Lu3TaV7SiO24 in P1 / HSE06 (remark: the magnetic order is undecided) / largest atomic moment 0.74 μB / magnetisation 0.08 T / lead of parallel spins over the best other order -1.6 meV per magnetic atom
delafossite AgFeO2 in R-3m / r²SCAN+U / largest atomic moment 4.01 μB / magnetisation 0.00 T / lead of parallel spins over the best other order -12 meV per magnetic atom
SrLaMnSbO6 in Pc / r²SCAN+U / largest atomic moment 4.21 μB / magnetisation 0.00 T / lead of parallel spins over the best other order -14 meV per magnetic atom
Rb3GdMgHfO6 in P-6c2 / r²SCANh (remark: the magnetic order is undecided) / largest atomic moment 6.88 μB / magnetisation 0.44 T / lead of parallel spins over the best other order 0.0 meV per magnetic atom